With r2SCAN+U+rVV10, we obtain for MnSbF8 [Pbam] an E_f of -2.52 eV atom⁻¹. With DFT (r2SCAN), we obtain for Cs2PtSb2 [Cmmm] an E_f of -0.59 eV atom⁻¹. With DFT (r2SCAN), we obtain for Ba2CrNbO6 [R-3m] a V/N of 13.8 Å3/atom. Calculations on NaHf2VF11 [C2/m] with r2SCAN+U yield a calculated density of 4.94 g/cc and an energy relative to competing phases of -8 meV/atom. With DFT (r2SCAN), we obtain for NaFe3N [P4mm] a V/N of 12.2 Å3/atom. With r2SCAN+rVV10, we obtain for Si2NF5 [P2_1] a shear modulus of 19 GPa and a Young's modulus (Y) of 46 GPa. With DFT-PBE, we obtain for NaMoReO6 [F-43m] a V/N of 12.6 Å3/atom. With DFT-PBE, we obtain for EuRh3B2 [P6/mmm] a shear modulus of 99 GPa and a Young's modulus (Y) of 253 GPa. Calculations on ordered Na0.5Li0.5SbO2 [P-1] with DFT (r2SCAN) yield a mean sound velocity (Debye average) of 2.10 km/s, a maximum sound velocity over all directions of 3.47 km/s, a speed of the slowest acoustic mode in its slowest direction of 1.70 km/s, a polycrystalline acoustic impedance of 13.0 MRayl and an amorphous limit of the lattice thermal conductivity at 300 K from the Cahill model of 0.57 W m⁻¹ K⁻¹. Calculations on Ac2CrMoO6 [P2_1/m] with r2SCAN+U yield a magnetic moment per atom of 0.00 Bohr magnetons per atom. Calculations on Ag2AlTe2I [I-4m2] with r2SCANh yield a calculated direct gap E_g^dir of 1.65 eV and a calculated density of 5.39 g/cc. When ThSiO4 (I41/amd) is measured, the density is 6.63 g/cm³ (α, zircon type (thorite), grown from tungstate melt). With DFT (r2SCAN), we obtain for thorium(IV) silicate [I4_1/amd] a calculated density of 6.65 g/cc, an energy relative to competing phases of -19 meV/atom and an atomization energy per atom of 7.29 eV atom⁻¹. With r2SCAN+U, we obtain for BeFeGaO4 [P2_1/m] a magnetic moment per atom of 0.00 Bohr magnetons per atom. Calculations on CaGa2Al2As4 [P-3m1] with DFT-PBE yield an E_f of -0.55 eV atom⁻¹. Calculations on UTiTe3 [Cmcm] with DFT-PBE yield a maximum atomic magnetic moment μ_max of 2.53 μB, a J_s of 0.31 T, a spin polarization ratio at the Fermi energy (absolute value) of 87 % and an energetic preference for ferromagnetism over the lowest-lying alternative ordering of 13.9 meV per magnetic atom. Calculations on V3Ni3Sb2Te [P3m1] with DFT (r2SCAN) yield a calculated density of 7.54 g/cc, an energy relative to competing phases of 160 meV/atom, an atomization energy per atom of 4.10 eV atom⁻¹ and a DOS at E_F of 0.80 per eV per atom. With DFT (r2SCAN), we obtain for KPt2ScO6 [Cmcm] a calculated density of 5.92 g/cc and an atomization energy per atom of 4.98 eV atom⁻¹. With r2SCAN+U, we obtain for CaNi(SeO3)2 [C2/c] a V/N of 14.8 Å3/atom. With r2SCAN+U+rVV10, we obtain for Ni-lizardite (1:1 nickel phyllosilicate) an E_f of -1.84 eV atom⁻¹. With r2SCAN+U, we obtain for LiVO2 [C2/m] a maximum atomic magnetic moment μ_max of 1.48 μB and a J_s of 0.00 T. With the RPA on formation and cohesion (on PBEsol's orbitals), we obtain for LiVN2 [P4_12_12] an E_coh (RPA) of 4.77 eV atom⁻¹ and a RPA formation energy of -0.74 eV atom⁻¹. Calculations on Eu2TeF2 [I4/mmm] with r2SCAN+U, with Eu²⁺ and U = 5 eV yield a lowest-lying empty 4f level position calculated with r2SCAN + Hubbard U of 9.9 eV and an energy position of the topmost occupied 4f state from r²SCAN+U of -0.7 eV. With DFT (r2SCAN), we obtain for Zr3Nb11C4 [P4mm] a magnetic moment per atom of 0.00 Bohr magnetons per atom. With r2SCAN+rVV10, we obtain for ScTi3N5 [Cm] a calculated electronic band gap of 1.38 eV. Calculations on Sr2CrRuO6 [Cmc21] (transition: Curie) with r2SCAN linear response yield a linear-response Curie–Weiss temperature Θ_CW of -1065 K and a magnon band width W_mag (linear-response method) of 233 meV. With DFT-PBE, we obtain for YSc2SbO4 [P4/mmm] a V/N of 16.9 Å3/atom. With r2SCAN+rVV10, we obtain for PbBeO2 [C222_1] a V/N of 13.4 Å3/atom. Calculations on RbMnScF6 [Ima2] with DFT (r2SCAN) yield a maximum atomic magnetic moment μ_max of 4.23 μB, a J_s of 0.00 T and an energetic preference for ferromagnetism over the lowest-lying alternative ordering of -11 meV per magnetic atom. Calculations on Cs2FeCl6 [I4/mmm] with r2SCAN+rVV10 yield a calculated electronic band gap of 0.00 eV. Calculations on barium tetrafluoroborate [C2/m] with hybrid DFT (HSE06) yield a calculated electronic band gap of 10.63 eV. Calculations on RbPt2Se3 [R-3m] with DFT-PBE yield a magnetic moment per atom of 0.00 Bohr magnetons per atom. With DFT (r2SCAN), we obtain for LiIO4 [I41/a] a magnetic moment per atom of 0.00 Bohr magnetons per atom.